InGaZnO4 (amorphous), Zn atom (neighbours O at 1.87, 1.99, 2.06, 2.08 and 2.26 Å; nearest metal Ga at 2.90 Å), sample 5, generated by quenching, no defect introduced | r²SCAN ΔSCF (remark: not checked against measurements; a learned potential made the glass) | zinc 2p core-level binding energy minus its mean value in the film without defects -0.34 eV
gas-phase dissociative ionization e⁻ + Y(iPr-fmd)2 → Y(iPr-fmd)⁺ + iPr-fmd + 2 e⁻, iPr-fmd: N,N'-diisopropylformamidinato | r²SCAN-D4//ωB97X-D3(BJ) (remark: not checked against measurements) | 0 K thermochemical limit for the reaction 9.41 eV
clean α-Al2O3(0001) surface, surface Al atom (bonded to H and 3 O; 0.6 Å above the adsorbate-free surface's top heavy atom) beside reacted trisilylamine (split into H8NSi3 (on Al and O) and H (on Al)), adsorption density 0.73 nm⁻² | r²SCAN+rVV10 (remark: other products may be lower) | Al–H bond length 1.58 Å | shortest Al–O bond length 1.75 Å | longest Al–O bond length 1.90 Å
polar orthorhombic (Pca21) Hf0.5Zr0.5O2 with N on 9.38% of the anion sites and compensating vacancies on 4.69% of the O sites, stress-free, one quasi-random Hf16Zr16O55N6 cell, single domain, axis 1 the long one and 3 along the polarization as counted from fluorite | r2SCAN (remark: not checked against measurements; a more distorted form of the stress-free polar phase is lower) | elastic constant C44 72 GPa | elastic constant C55 69 GPa | elastic constant C66 99 GPa
gas-phase reaction TiCl3(O2CH) → TiCl3 + O2CH | ωB97M(2)//PBE0-D3(BJ) (remark: not checked against measurements) | bond dissociation enthalpy at 298 K 393.4 kJ mol⁻¹
gaseous ZrF4(NH3), name: amminetetrafluorozirconium | ωB97M-V//ωB97X-D3(BJ) (remark: not checked against measurements) | vertical IP 12.95 eV | IE_ad (cation made up of loosely associated fragments) 10.43 eV
amorphous phase of In-Ga-Zn-O with 2:2:1 cation stoichiometry, O atom (bonded to 1 In, 2 Ga and 1 Zn at 1.89 to 2.24 Å), sample 7, generated by quenching, no defect introduced | r2SCAN (remark: such values missed their lab check; a learned potential made the glass) | ¹⁷O NMR quadrupolar coupling parameter C_Q 1.65 MHz | electric field gradient asymmetry parameter 0.36
amorphous Ga-Zn oxide (Ga:Zn = 2:1), Zn atom (bonded to 5 O; 3.66 Å from the defect) at interstitial H (charge -1; as a hydroxyl; nearest metals Zn at 2.6 Å, Zn at 2.6 Å, Zn at 2.6 Å, Zn at 2.7 Å and Zn at 2.7 Å) | r2SCAN (remark: not checked against measurements; a learned potential made the glass; metals trap two of the electrons, and in HSE06 such forms are almost never as stable as charge +1; includes a lasting rearrangement of the glass; without the cell's charged background, about 0.2 eV higher per unit of positive charge; with the core hole its sign may differ) | initial-state zinc 1s core-electron binding energy minus its mean value in the film without defects -0.33 eV | defect-induced initial-state shift in the Zn 1s binding energy of the same atom 0.10 eV
baddeleyite-type HfO2, F_{i} center, spin magnetic moments of 2 and 1 μB in charge states +1 and 0, respectively, metastable in charge state 0 | r2SCAN (remark: the same atoms are lower as another defect; one charge would lose its carrier to a band; the host also self-traps holes; such energies were too low in their lab check) | vertical optical ionization energy, hole to the valence band, initial charge state +1 1.14 eV
La-doped ZnO (P63mc, 6.25% of Zn sites substituted, 2.6×10²¹ cm⁻³), without spin-orbit coupling, periodic arrangement of neutral dopant atoms, undoped bulk r2SCAN cell dimensions | r2SCAN (remark: not checked against measurements) | rms electron–defect scattering matrix element of the dopant multiplied by supercell volume Ω, for q = 0.60 Å⁻¹ at 1.05 eV from the conduction band edge 53 eV Å³
formation of HCl and Ge(OH)2(SiH3)(OSiH3) from HOCl and Ge(OH)2(SiH3)2 in aqueous solution, purely implicit solvation in pure water, undissociated molecules at 1 M | ωB97M-V/C-PCM//B3LYP-D4 (remark: checked against only a few measurements) | reaction Gibbs energy ΔrG at 25 °C -375.1 kJ mol⁻¹
amorphous In-Ga-O with In:Ga = 1:2, Ga atom (bonded to 5 O; 3.80 Å from the defect) at an O vacancy holding one H (charge -1; as H on metal; the missing O was bonded to 4 Ga; nearest metals Ga at 1.7 Å, Ga at 2.0 Å, Ga at 2.2 Å, Ga at 2.2 Å and Ga at 3.3 Å) | LAK on r²SCAN geometries (remark: such values missed their lab check; a learned potential made the glass; it may ionize in a larger cell; metals trap two of the electrons, and in HSE06 such forms are almost never as stable as charge +1) | gallium-71 quadrupolar coupling C_Q -12.1 MHz
4H-SiC(0001) slab with every top-layer silicon atom terminated by one hydrogen atom, reaction Si-H* + HfCl4 → Si-HfCl3* + HCl, 0.98 nm² of surface per supercell | rev-vdW-DF2//r²SCAN+rVV10 (remark: not checked against measurements; on the hexagonally stacked one of this polytype's two terraces) | reaction energy to the adsorbed products, relative to the separated reactants 1.92 eV | ΔE_rxn (separated reactants → separated products) 2.11 eV | product desorption energy 0.19 eV
Mo(110) with half a monolayer of O adsorbed at three-fold hollows in a (2×1) pattern, surface Mo atom (bonded to O and 10 Mo, and to 2 O of the adsorbate; 1.1 Å below the adsorbate-free surface's top heavy atom; Mo-O 2.10 Å, Mo-Mo 2.64 to 3.19 Å, Mo-adsorbate O 2.13 to 2.34 Å) beside intact adsorbed hexafluoroacetylacetone (enol), adsorption density 0.89 nm⁻² | r²SCAN on r²SCAN+rVV10 geometries (remark: at best metastable, as a reacted form is lower) | atoms-in-molecules (AIM) charge on Mo in the ground state 0.70 e | final-state Bader charge of Mo, including the core-hole charge 0.25 e
cubic Mo3Al (Pm-3n, #223), (110) surface, outer planes as cut: Al2/Mo2/Mo2/Mo2 at depths of 0.0/0.9/1.8/2.6 Å | r²SCAN+rVV10//rev-vdW-DF2 (remark: not checked against measurements) | surface energy γ (at mid-range chemical potentials) 2.78 J/m²
orthorhombic Hf0.5Zr0.5O2(100) film on an amorphous SiO2 substrate, O atom (bonded to 2 Hf at 1.97 to 2.64 Å and 1 Zr at 2.03 Å; 2.7 Å from the defect's centre; 3.1 Å into the orthorhombic Hf0.5Zr0.5O2 from the interface) at an O vacancy (charge 0; 5.7 Å into the orthorhombic Hf0.5Zr0.5O2 from the interface) in a stack | r²SCAN ΔSCF on HSE06 geometries (remark: atoms' shifts narrowly missed their lab check; one small model of the interface; the alloy is an ordered stand-in) | ΔBE (O 1s, same atom, with defect minus without) -0.05 eV